Computed values

HSE06+D3(BJ) run on gallium monoselenide (space group C2/m), on the lattice of GaTe (remark: without LO-TO splitting) finished: top zone-centre optical mode = 301 cm-1; vs experimental value: unstrained GaSe (ε, P-6m2): highest zone-centre phonon 308 cm⁻¹ (298 K, A1' mode, Raman)
HISS run on MoPt (space group Pmma), +2.4% shear strain between [010] and [001] (remark: without LO-TO splitting) finished: top zone-centre optical mode = 240 cm-1
DFT-PBEsol run on Ta-Zn-Al compound TaZn2Al (space group P4/mmm) (remark: without LO-TO splitting) finished: top zone-centre optical mode = 328 cm-1
DFT-HSE06 run on MgTlO6I (space group P312), at 12 GPa (remark: without LO-TO splitting) finished: top zone-centre optical mode = 801 cm-1
PET-MAD-S 1.6 (machine-learned potential) run on Zr-Cu-Au-Al compound Zr3Cu2AuAl3 (space group P-62m) (remark: without LO-TO splitting) finished: top zone-centre optical mode = 348 cm-1
WC run on rubidium lithium zinc fluoride RbLiZnF6 (space group P312) (remark: without LO-TO splitting) finished: top zone-centre optical mode = 446 cm-1
DFT (LDA) run on nickel copper telluride NiCuTe (space group F-43m), -3% biaxial strain in the (001) plane, other dimensions held (remark: without LO-TO splitting) finished: top zone-centre optical mode = 263 cm-1
DFT-PBEsol run on MgHf2C (space group P63/mmc) (remark: without LO-TO splitting) finished: top zone-centre optical mode = 607 cm-1
DFT-r2SCAN run on ordered Mg0.25Zn0.75F2 (space group Immm) (remark: without LO-TO splitting) finished: top zone-centre optical mode = 522 cm-1
DFT-r2SCAN run on ordered Cs0.5Li0.5I (space group P4/nmm), +1.5% uniaxial strain along [001] (remark: without LO-TO splitting) finished: top zone-centre optical mode = 312 cm-1
rVV10 run on diarsenic triselenide (space group Pnma) (remark: without LO-TO splitting) finished: top zone-centre optical mode = 250 cm-1
DFT-PBEsol run on BaTeWO6 (space group P3) (remark: without LO-TO splitting) finished: top zone-centre optical mode = 872 cm-1